Computed values

LiNb2O4 (Pnnm, #58) by DFT-r2SCAN => formation energy from the elements -2.58 eV per atom
Ti3MoAl2 (10-13) surface (P-3m1, #164) by DFT-r2SCAN => surface formation energy 2.37 J/m²
Ta2VOs (Fm-3m), (110) surface by DFT-r2SCAN => surface formation energy 2.90 J/m²
BaSm2W4O16 (C2/c) by DFT-HSE06 => theoretical density 7.17 g/cm3, energy relative to the most stable decomposition products 18 meV atom⁻¹
K2CuSb (Cmcm, #63) by DFT-HSE06 => calculated lowest direct bandgap 1.98 eV, calculated Eg^SOC 1.74 eV
BaAg2SiS4 (I222) by DFT-r2SCAN => hydrogenic acceptor binding energy 67.0 meV, acceptor Bohr radius 10.0 Å, shallow-donor binding energy in the hydrogenic effective-mass approximation 39.2 meV, orbit radius of a donor electron in the hydrogenic model 16.8 Å, effective static dielectric constant seen by a point charge 11.0
Ag2BeSnTe4 (I-42m, #121) by r2SCANh => formation energy from the elements -0.24 eV per atom
Tl2Cu2SnS4 (Ibam, #72) by DFT-r2SCAN => formation energy from the elements -0.42 eV per atom
Al2CO (R-3m, #166), Fe interstitial (Fe_i) by r2SCAN, against HSE06's band edges => donor level below the CBM 1.29 eV, ionisation energy of the defect's deepest level with respect to the closer band edge 0.47 eV
Sr6YGa(BO3)6 (R-3), neutral O vacancy by DFT-r2SCAN => net magnetic moment of the vacancy supercell relative to the pristine supercell 0.00 μB
VZnAl2 (P4/mmm, #123), without spin polarization by DFT-r2SCAN => formation energy from the elements -0.21 eV per atom
lithiotantite (LiTa3O8), (102) facet by DFT-r2SCAN => surface formation energy 1.14 J/m²
Ca3Sn2O7 (Cmc21, #36) by DFT-HSE06 => calculated band gap 4.49 eV
Sc6Cu2O (100) surface (P21/c, #14) by DFT-r2SCAN => work function φ 3.52 eV
Sc17Mo3ReO36 (P1, #1) by DFT-r2SCAN => volume 11.2 Å3/atom
Rh4Sn5 (P-4c2, #116) by DFT-HSE06 => calculated band gap 0.00 eV